Computed values

formula & symmetry & theory & ρλ along the worst axis [×10⁻¹⁶ Ω m²] \\
\hline
PtAg₄ & R3̄m & r²SCAN & 15.0 \\
BaMg4Cu & Pmma & r²SCAN & 36.0 \\
La₃GaO & P4/mmm & r²SCAN & 21.4 \\
Mg2RhPd9 & P4/mmm & r²SCAN & 28.7 \\